First-principles data

With LAK on r2SCAN geometries, we obtain for an O atom (bonded to 1 In and 2 Zn; 2.90 Å from the defect) at an O vacancy holding one H (charge -1; as H on metal; the missing O was bonded to 1 In, 1 Ga and 2 Zn; nearest metals Ga at 1.9 Å, Zn at 2.1 Å, In at 2.3 Å, Ga at 2.4 Å and Zn at 2.5 Å) in amorphous InGaZnO4 (cooled at 270 K/ps) (remark: such values missed their lab check; a learned potential made the glass; metals trap two of the electrons, and in HSE06 such forms are almost never as stable as charge +1) a NQCC C_Q for ¹⁷O of 2.52 MHz.